## Sn7Ge5C2 in Cm
DFT-r2SCAN results
calculated band gap: 0.00 eV

## monoclinic Ge2 Pt2 Se1 Te1 in P21, ε_[010] = -1%, uniaxial
evGW0@r²SCAN results
calculated band gap: 0.91 eV

## triclinic C18H16N2O4 in P-1, pressure: 3 GPa
HSE06+D3(BJ) results
calculated band gap: 3.25 eV

## trigonal Cs2 Li4 O6 W1 in P-3m1
DFT-HSE06 results
calculated band gap: 4.61 eV

## triclinic C8H8O2Te2 in P-1, biaxially strained by -0.5% in the (001) plane
DFT (LDA) results
calculated band gap: 0.60 eV

## tetragonal Pb3 Pt4 Y2 Zn1 in P-4m2, in the Y2Pt4ZnGa3 lattice
DFT-r2SCAN results
calculated band gap: 0.00 eV

## monoclinic Cd1 Mg1 Te6 Zn4 in Cm
vdW-DF-C09 results
calculated band gap: 1.30 eV

## TiSTe in P3m1, +2.4% biaxial strain in the (0001) plane
DFT-r2SCAN results
calculated band gap: 0.00 eV

## trigonal Nb1 Se6 Te2 V3 in P3m1
optPBE-vdW results
calculated band gap: 0.00 eV

## monoclinic O4 Rb4 Ru1 in C2/m
DFT-PBEsol results
calculated band gap: 0.26 eV

## A15 V3Au, biaxially strained by +1.5% in the (111) plane
HSE12 results
calculated band gap: 0.00 eV
experiment: unstrained V3Au (A15, Pm-3n): band gap = 0 eV (a metal, no gap)

## rhombohedral Ge1 S1 Sn1 Te1 in R3m
DFT-HSE06 results
calculated band gap: 0.72 eV

## triclinic Ag2 Cd1 Ga2 S8 Zn3 in P1, ε_[010] = +1.5%, uniaxial
DFT-HSE06 results
calculated band gap: 2.69 eV

## rhombohedral Au4 Pd1 Y1 in R3m
WC results
calculated band gap: 0.00 eV

## monoclinic Au2 Ga1 In1 Se2 Te2 in C2
B3LYP results
calculated band gap: 0.46 eV

## TiNb3CN3 in P3m1
vdW-DF3-opt2 results
calculated band gap: 0.00 eV

## monoclinic Ag4 Pt4 Sc1 Y3 in Cm, uniaxial [100] strain of +3.6%, laterally clamped
DFT-HSE06 results
calculated band gap: 0.00 eV

## triclinic Hg1 Te3 Zn2 in P1, ε_[001] = +1.2%, uniaxial
DFT-HSE06 results
calculated band gap: 0.62 eV

## LiCu2InTiSe4 in P-42m
DFT-HSE06 results
calculated band gap: 2.05 eV

## ST12 germanium
B1WC results
calculated band gap: 1.05 eV

## Ba2Al3GaO8 in P3
SG4 results
calculated band gap: 3.83 eV

## tetragonal Al3 Co1 Cu8 Ti4 in P4/mmm, biaxially strained by +0.8% in the (001) plane
HISS results
calculated band gap: 0.00 eV

## monoclinic Br1 I3 Mg4 Te2 in Cm
GW (G₀W₀@r²SCAN) results
calculated band gap: 2.91 eV

## tetragonal B1 Ga1 N2 in P-4m2, ε_[110] = +1%, uniaxial
DFT-HSE06 results
calculated band gap: 4.35 eV